Simulation summary

We ran r2SCAN ΔSCF on HSE06 geometries on an Al atom (bonded to 4 O at 1.77 to 1.87 Å and 1 Al at 2.80 Å; 1.9 Å from the defect's centre; 3.8 Å into the amorphous Al2O3 from the interface) at an O vacancy (charge 0; 4.2 Å into the amorphous Al2O3 from the interface) in a stack of a-ZrO2-coated a-Al2O3 (remark: atoms' shifts narrowly missed their lab check; one small model of the interface; the frozen core made Al's shifts 12% off in test molecules) and found that its ΔBE(Al 2p) vs. the interior mean of defect-free amorphous Al2O3 is -0.55 eV.
When a C atom (bonded to 3 H and N; C-N 1.45 Å; one of 3 alike) of intact adsorbed HfCp(NMe2)3 on F-covered Si(100)-p(2×1) with all dimers doubly occupied (one F per dimer Si) (at a coverage of 0.85/nm²) is calculated with PBEsol ΔSCF on r2SCAN+rVV10 geometries (remark: not checked against measurements; partly dissociated, with a bond stretched by over 18%; at best metastable, as a reacted form is lower), the C 1s BE shift with respect to C attached to 3 H and one N in the free CpHf(NMe2)3 molecule is 0.77 eV.
When Co substituting for Al at the coincidence interface of Al3Sc(111) with two sheets of graphene (Al-site substitution (most open site), one solute atom every 0.87 nm², 3:16 lattice match of surface cells, rotated 30°, graphene under 1.8% and 1.8% strain) is calculated with r2SCAN+rVV10 (remark: not checked against measurements; an idealized interface, with no sites tried inside the graphene), the energy of the segregated solute minus that of the solute on a substitutional site in bulk Al3Sc is 0.61 eV.
When an O atom (neighbours Zn at 1.97 Å (which has 4 O), Ga at 2.03 Å (5 O), In at 2.06 Å (4 O), In at 2.30 Å (6 O); 2.88 Å from the defect) at an O vacancy with one H 2.3 Å away (charge -1; as H on metal; the missing O was bonded to 2 In and 2 Ga; the metals nearest to the vacant site are In at 1.8 Å, Ga at 2.2 Å, In at 2.4 Å, Ga at 2.4 Å and In at 2.8 Å) in amorphous mixed oxide of indium, gallium and zinc in the atomic proportions 3:2:1 is calculated with DFT (r2SCAN) (remark: not checked against measurements; a learned potential made the glass; metals trap two of the electrons, and in HSE06 such forms are almost never as stable as charge +1; without the cell's charged background, about 0.2 eV higher per unit of positive charge; with the core hole its sign may differ), the initial-state O 1s core-level shift (CLS) from the mean O binding energy in the defect-free film is 0.79 eV and the defect-induced initial-state shift in the O 1s binding energy of the same atom is 0.61 eV.
We ran r2SCAN on HSE06 geometries on the C_N-Ca_Al associate in AlN (charge +1, spin 1/2, about Cs symmetry, nucleus: Ca with 3 N at 2.17 to 2.23 Å and 1 C at 2.31 Å, part of the defect, 2.23 Å from the atom with the most spin) (remark: this charge is never the stable one; rough, as it's sensitive to the k-mesh; the isotropic part lacks core polarization) and found that its ⁴³Ca Fermi-contact hyperfine constant is -6.21 MHz and its anisotropic ⁴³Ca hyperfine constant b (A∥ = a + 2b) is -7.15 MHz.
When rs-AlN with 12.5 cation% Ga and 12.5 cation% Gd (stress-free, Al36Ga6Gd6N48 SQS supercell, one configuration) is calculated with DFT-LDA (remark: not checked against measurements), the lattice parameter a is 4.193 Å.
We ran hybrid DFT (HSE06) on Zr on Hf's site next to a vacancy of O in monoclinic HfO2 [P21/c] (charge -1, spin 1/2, on the O site with 4 Hf at a mean 2.20 Å, about C1 symmetry, nucleus: Zr with 6 O at 2.12 to 2.28 Å, part of the defect and with the most spin) and found that its Voronoi spin population of the atom is 0.415 electrons, its integrated s spin density inside the atomic PAW sphere is 0.028 electrons, its integrated p spin density inside the atomic PAW sphere is 0.001 electrons, its d-orbital spin population in the atom's PAW sphere is 0.262 electrons and its f-orbital spin population in the atom's PAW sphere is 0.001 electrons.
When an O atom (bonded to 4 Zn; 3.02 Å from the defect) at two interstitial H from a split H2 (charge 0; as one H on metal and a hydroxyl; the metals nearest to either H are Zn at 1.7 Å, Zn at 1.7 Å, Zn at 2.3 Å, Zn at 2.4 Å and Zn at 2.6 Å) in non-crystalline In-Zn oxide of metal composition In:Zn = 1:5 is calculated with DFT (r2SCAN) (remark: such values missed their lab check; a learned potential made the glass), the oxygen-17 quadrupolar coupling C_Q is 2.89 MHz and the quadrupolar asymmetry parameter η_Q is 0.45.
When the SiH3N(CH3)2* → N(CH3)2* + SiH3* step on a mixed Ni/Si-terminated NiSi(111) slab carrying 1.3 co-adsorbed iPr-amd per nm² (1.54 nm² cell, iPr-amd: N,N'-diisopropylacetamidinate) is calculated with harmonic transition-state theory on r2SCAN+rVV10//rev-vdW-DF2 (remark: the same calculation in rev-vdW-DF2 missed its lab check on clean surfaces' barriers; only an estimate, as no saddle converged; may be too fast, as any rise to the separated fragments isn't counted), the log10(s_r) at 300 °C, with s_r the reactive sticking coefficient without blocking by the layer is -0.3.
When the reaction MoBr2* → MoBr* + Br* on Mo/Si-terminated tetragonal MoSi2(110) is calculated with r2SCAN+rVV10//rev-vdW-DF2 (remark: the same calculation in rev-vdW-DF2 missed its lab check), the E_TS − E_IS, with the adsorbed reactant as initial state is 1.15 eV.
When an O atom (bonded to 2 In and 2 Ga; 3.51 Å from the defect) at an O vacancy (charge +2; the missing O was bonded to 4 In; nearest metals In at 2.2 Å, In at 2.4 Å, In at 2.6 Å, In at 2.7 Å and In at 3.5 Å) in non-crystalline In-Ga oxide of metal composition In:Ga = 2:1 is calculated with HSE06 on r2SCAN geometries (remark: such values missed their lab check; a learned potential made the glass), the oxygen-17 quadrupolar coupling C_Q is 3.36 MHz.
When SiF4 adsorbed on α-cristobalite SiO2(101) with 4.9 F per nm² (coverage 0.61 per nm², intact) is calculated with r2SCAN+rVV10 (remark: not checked against measurements), the electronic adsorption energy ΔE_ads, exothermic negative is -0.32 eV.
We ran PBEsol on HSE06 geometries on the Sc_Hf-Ti_Hf associate in ordered Hf0.5Zr0.5O2 [Pc] (polar orthorhombic phase, Hf and Zr in alternate (001) planes, charge 0, spin 1/2, about C1 symmetry, nucleus: O with 1 Hf at 2.02 Å, 1 Zr at 2.13 Å and 1 Sc at 2.16 Å, 2.71 Å from the atom with the most spin) (remark: a lower, rearranged state exists) and found that its ¹⁷O hyperfine coupling (A_xx + A_yy + A_zz)/3 is -5.51 MHz, its anisotropic part b of the ¹⁷O hyperfine interaction (A∥ = a_iso + 2b) is -11.7 MHz and its Voronoi spin population of the atom is 0.074 electrons.
When a Ga atom (bonded to 4 O; 2.44 Å from the defect) at interstitial H (charge -1; as a hydroxyl; nearest metals Ga at 2.4 Å, Ga at 2.4 Å, Ga at 2.6 Å, Ga at 2.9 Å and Ga at 3.0 Å) in non-crystalline Ga-Zn oxide of metal composition Ga:Zn = 2:1 is calculated with LAK on r2SCAN geometries (remark: such values missed their lab check; a learned potential made the glass; metals trap two of the electrons; includes a lasting rearrangement of the glass), the ⁷¹Ga NMR quadrupolar coupling parameter C_Q is 22.4 MHz.
We ran RPBE on Hf diffusion along the (10-12)[1-210] symmetric tilt grain boundary in hcp Ru (remark: the same calculation in r2SCAN missed its lab check) and found that its Q = E_f + E_m along [1-210] (E_f = 0 if no defect must form) is 3.44 eV, its Q = E_f + E_m along [10-1-1] (E_f = 0 if no defect must form) is 4.40 eV, its activation energy in the easiest direction minus the bulk value is -1.07 eV and its difference between grain-boundary and bulk activation energies plus segregation energy (lowest-barrier direction) is -1.91 eV.
When the etch step (*Ge)GeCl3 + HF(g) → *GeH + GeCl3F(g) (HF breaking the last Ge-Ge back bond; once the site has reacted with 2 Cl2) on (2×1) Ge(100) with one chlorine atom chemisorbed on each atom of the surface dimers (1.28 nm² slab model) is calculated with HSE06-D3(BJ)//r2SCAN+rVV10 (remark: includes the strain of a crowded layer; its k-points omit Γ, so the gap may be too wide), the theoretical HOMO–LUMO gap of the thin slab before the step, including surface states is 1.69 eV, the highest occupied level of the slab relative to the vacuum level before reaction is -6.86 eV and the vacuum-referenced lowest unoccupied eigenvalue of the slab prior to the step is -5.17 eV.
We ran DFT (PBEsol) on the band of the O-H stretch of weakly hydrogen-bonded OH bonded to three La (the lower in wavenumber of 2 such; one mode per cell) at the reacting site before the step O-HfCl3* + H2O → O-HfCl2(OH)* + HCl (earlier: HfCl4 binds at O-H and loses Cl as HCl) on hydroxylated hexagonal La2O3(0001), with 10.0 OH per nm² (1.2 nm² cell) (remark: one of several forms of this termination) and found that its bond length averaged over the stretching bonds is 0.984 Å.
We ran hybrid DFT (HSE06) on Co on Sn's site in rutile SnO2 [P42/mnm] (in its lowest form at each charge) (remark: the supercell may bias an open shell's anisotropy; not checked against measurements) and found that its P_min (q = 0), lowest principal value of the elastic dipole tensor P_ij (P > 0 for expansion) is -15.9 eV, its second-largest principal component of the elastic dipole tensor for charge state 0 (positive if the defect expands the lattice) is -14.3 eV and its maximum eigenvalue of the elastic dipole tensor P_ij for q = 0 (positive = expansive) is -11.9 eV.
When H interstitial in a stack of monoclinic HfO2(010) between two Mo(110) electrodes (inside the monoclinic HfO2 film, 3.5 Å off the outer plane of electrode atoms at interface no. 1, 9.4×10¹³ defects per square centimeter) is calculated with LAK (remark: one site in one model; the defect moves or rebonds away from this site), the defect-induced gain in Bader electrons of the electrode is -0.78 and the net atomic charge of H from Bader analysis is -0.67 e.
When the reaction Ni(CH3CH(CH2)CH3)Cl* → Ni(CH3C(CH2)CH3)Cl* + H* on Al-terminated NiAl(100) is calculated with harmonic transition-state theory on r2SCAN+rVV10//rev-vdW-DF2 (remark: the same calculation in rev-vdW-DF2 missed its lab check on barriers; the barrier may be too low, as DFT didn't follow the whole path), the log₁₀ of the forward rate constant k_f (s⁻¹) at 200 °C is 11.0, the log₁₀ of the forward rate constant k_f (s⁻¹) at 300 °C is 11.4 and the log₁₀ of the forward rate constant k_f (s⁻¹) at 400 °C is 11.6.
When interstitial C in zinc-blende GaP [F-43m] (charge +1, 1 unpaired electron, no free-carrier scattering) is calculated with PBEsol (partly with r2SCAN force constants) + T-matrix and Boltzmann transport (remark: the same calculation in r2SCAN missed its lab check on dopants that give free carriers; the defect's scattering is probably a little low; leaves out scattering by the defect's spin or reorientation; from a small supercell, whose images affect the defect strongly), the defect concentration for a 10% reduction in lattice thermal conductivity at room temperature is 1.4e+18 per cm³ and the defect concentration for a 50% reduction in lattice thermal conductivity at room temperature is 2.9e+19 per cm³.
We ran G0W0@ωB97X-D3(BJ)//ωB97X-D3(BJ) on gaseous BMe(OH2) (name: aqua(methyl)boron) (remark: not checked against measurements) and found that its binding energy of occupied level 7, counted from the highest, with levels of like energy grouped is 24.2 eV and its binding energy of occupied level 8, counted from the highest, with levels of like energy grouped is 31.0 eV.
When a surface O atom (bonded to 5 Al; 2.2 Å below the adsorbate-free surface's top heavy atom) beside the adsorbed product of the step CCTBA → CO* + C11H10Co2O5* (CCTBA dissociates at its Co-C bond) on bare, unpassivated (0001) surface of the α polymorph of Al2O3 (at a coverage of 0.73/nm²) is calculated with r2SCAN ΔSCF on r2SCAN+rVV10 geometries (remark: its lab check passed, but had no case like this; the product may have lower forms), the O 1s binding energy (referenced to the vacuum level of the adsorbate-free surface, calibrated to one measured line) is 535.64 eV, the ΔE_B(O 1s) relative to the substrate line is 0.30 eV, the O 1s initial-state shift vs. the substrate line is 0.45 eV and the final-state term of ΔE_B(O 1s) relative to the substrate peak is -0.15 eV.
We ran ωB97M-V/C-PCM//B3LYP-D4 on the aqueous cleavage of the Si-O bond of Si(OH)3-OSi(CH3)3 (a cluster model of a silylated oxide or low-k film) by F⁻ (3 further explicit waters, etchant at 1 mol/L, associative path) (remark: this method missed its lab check; the change with temperature is unreliable) and found that its log10 of the Eyring rate constant per bond (s⁻¹) at 80 °C and 1 M etchant is 0.5.
We ran HSE06 on r2SCAN+rVV10 geometries on a 6-layer stack of BN in Ab Bc Ca Bc Ca Ab stacking (sites lettered from the bottom, anions in capitals) (remark: not checked against measurements) and found that its absolute K-point VBM position (referenced to the vacuum above) is -6.280 eV, its contribution of layer 1 from the bottom to the valence band maximum is 100 %, its contribution of layer 2 from the bottom to the valence band maximum is 0.00 %, its contribution of layer 3 from the bottom to the valence band maximum is 0.00 %, its contribution of layer 4 from the bottom to the valence band maximum is 0.00 % and its contribution of layer 5 from the bottom to the valence band maximum is 0.00 %.
We ran harmonic transition-state theory on rev-vdW-DF2 on the reaction AlCl3* → AlCl2* + Cl* on Al/Sc-terminated Al3Sc(111) precovered with 3.0 (Cp) per nm² (2.03 nm² cell) (remark: this method missed its lab check on clean surfaces' barriers; the saddle has no imaginary mode on a rigid slab; the surface itself rearranges; may include a further rebuilding of the surface; may be too fast, as any rise to the separated fragments isn't counted) and found that its log10(s_r) at 300 °C, with s_r the reactive sticking coefficient without blocking by the layer is 0.0.
We ran r2SCAN with half a core hole on an O atom (neighbours Ga at 2.00 Å (which has 6 O), In at 2.14 Å (6 O), In at 2.19 Å (6 O), In at 2.25 Å (5 O)) in amorphous mixed oxide of indium, gallium and zinc in the atomic proportions 5:1:3 (pristine, quenched model 6, 1 eV broadening, energies calibrated against the measured ZnO peak) (remark: such values missed their lab check; a learned potential made the glass) and found that its O K-edge onset energy (σ = 0.25 Mb) is 531.71 eV, its spectral centroid E_c of the oxygen K-edge absorption in the range 528 to 548 eV is 538.92 eV, its 1st peak energy in O K-XANES (of 5 peaks) is 533.4 eV, its energy of the 2nd of 5 maxima in the oxygen K-edge X-ray absorption spectrum is 535.5 eV, its photon energy at the 3rd of 5 O K-edge absorption maxima is 537.9 eV and its oxygen K-edge absorption peak energy (4th of 5 peaks) is 540.6 eV.
When I_i diffusion in cubic Al [Fm-3m] (kick-out geometry at rest (I replaces Al, which is ejected), at the highest saddle point of 3D diffusion, 6 nearest-neighbour Al, Al host atoms relaxed off their sites) is calculated with DFT (r2SCAN), the I LVM energy (lowest of 3 modes, fixed host) is 13 meV, the I vibrational energy ħω (middle of three modes, frozen host lattice) is 14 meV and the highest vibrational mode energy ħω of I (host atoms fixed) is 26 meV.
When an O atom (bonded to 4 In; 2.67 Å from the defect) at an O vacancy with one H 2.7 Å away (charge -1; as H on metal; the missing O was bonded to 1 In and 2 Zn; the metals nearest to the vacant site are Zn at 1.2 Å, Zn at 1.8 Å, In at 2.3 Å, Ga at 2.9 Å and Ga at 2.9 Å) in amorphous InGaZnO4 is calculated with DFT (r2SCAN) (remark: such values missed their lab check; a learned potential made the glass; metals trap two of the electrons, and in HSE06 such forms are almost never as stable as charge +1; the sign means little, as η is near 1), the oxygen-17 quadrupolar coupling C_Q is -2.63 MHz and the quadrupolar asymmetry parameter η_Q is 0.93.
We ran harmonic transition-state theory on optB88-vdW//rev-vdW-DF2 on the reaction Ir(C2H4)2(Cp)* → Ir(cyclo[CCHCHCHCH])(C2H4)2* + H* on Ir(211) precovered with 1.6 (Cp) per nm² (lateral cell area: 1.82 nm²) (remark: the same calculation in rev-vdW-DF2 missed its lab check on clean surfaces' barriers; an adsorbate's ring lies on the surface, and has nearly left its metal; may be too fast, as any rise to the separated fragments isn't counted) and found that its log₁₀ of the forward rate constant k_f (s⁻¹) at 200 °C is 8.0, its log₁₀ of the forward rate constant k_f (s⁻¹) at 300 °C is 8.9 and its log₁₀ of the forward rate constant k_f (s⁻¹) at 400 °C is 9.5.
We ran rev-vdW-DF2 on Al(N(CH3)2)2(ethylcyclopentadienyl) adsorbed on Al/Ru-terminated RuAl(110) (remark: an adsorbate's ring lies on the surface, and has nearly left its metal) and found that its longest Al–N bond in the adsorbed species is 1.91 Å and its C–N bond length in the adsorbate is 1.47 Å.
When Zn segregated at the Σ9 (114)[1-10] symmetric tilt grain boundary in fcc Rh (solute coverage of one atom per 1.23 nm²) is calculated with DFT (r2SCAN) (remark: not checked against measurements; the host has moments that may be an artifact; the fracture surfaces are metastable), the segregation energy to the free surface, referenced to a substitutional solute in bulk Rh, without solute migration to another surface site after cleavage (negative favours segregation) is -0.33 eV.